Computed values

Calculations on N2H4 adsorbed on Ru(10-15) in the presence of 1.8 preadsorbed ethylbenzene molecules per nm² (1.69 nm² cell, PhEt: ethylbenzene) with rev-vdW-DF2 (remark: this method missed its lab check on clean surfaces; the clean surface's cell may differ in width) yield a change in adsorption energy from the clean surface (positive if weaker) of 0.61 eV. Calculations on interstitial silicon near the interface of SiO2 on Si3N4 (2.3 Å into the amorphous Si3N4 from interface 1, bonded to 2 N at charge +2, bonded to 1 N + 3 Si at charge -2) with HISS (remark: one site in one model; its rebonding leaves an atom further out short of a bond; not converged with the cell's size; the same calculation in HSE06 missed its lab check) yield a transition level above valence band of amorphous Si3N4 (+2/+1) of 1.28 eV. With r2SCAN meta-GGA, we obtain for an O atom (bonded to 5 In at 2.22 to 2.52 Å) in amorphous In2O3 (defect-free, quenched sample 6) (remark: such values missed their lab check; a learned potential made the glass) a quadrupole coupling C_Q of ¹⁷O of -2.85 MHz and a field-gradient asymmetry η of 0.54. Calculations on substitutional C on the La site in hexagonal lanthana in P-3m1, trigonal (net spin 1 μB at charge +2 and 0 μB at charge +1) with DD-r2SCAN (remark: the same atoms are lower as another defect; such values missed their lab check) yield a vertical emission energy if radiative (electron capture at charge +2) of 3.46 eV. Calculations on the recoil ejection of Si(OH) from the surface of Si0.5Ge0.5(100) with Si–Ge dimers carrying OH on the Si and H on the Ge, the Si end alternating from side to side along the row (kick along the outward normal to the group Si(OH) as a whole, which has 3 Si-Ge bonds to the surface and whose Si lies 2.10 Å below the highest atom, 1.22 nm² cell at 0 K, one trajectory after a recoil of 7.605 eV) with r2SCAN molecular dynamics yield a kinetic energy of the Si(OH) along the normal (at 105.96 fs) of 1.00 eV and a kinetic energy of the Si(OH) along the normal (at 131.4 fs) of 0.78 eV. Calculations on monoclinic P21/c HfO2 with 12.5% cation-site La doping and 3.12% of O sites vacant for charge compensation (clamped to the polar phase's (001) plane at +2% biaxial strain, in its own lowest orientation, one quasi-random Hf28La4O62 cell) with r2SCAN+rVV10 yield a mean Bader charge of La of 2.14 e, a mean Bader charge of Hf of 2.71 e and a mean Bader charge of O of -1.36 e. With HSE06 hybrid DFT, we obtain for Ca on Al's site in luzonite Ga3AlAs4 in P-43m (an ordered alloy) (remark: not converged with the cell's size; not checked against measurements) a transition level above valence band (0/-1) of 0.20 eV and a transition level below conduction band (0/-1) of 1.47 eV. With binary-encounter-Bethe (BEB) theory on G0W0 levels//ωB97X-D3(BJ), we obtain for gaseous Ti(NEtMe)3 (name: tris(ethylmethylamido)titanium) (remark: not checked against measurements) a peak total electron-impact ionization cross section of 40.2 Å² and an electron energy at the peak of the ionization cross section of 72 eV.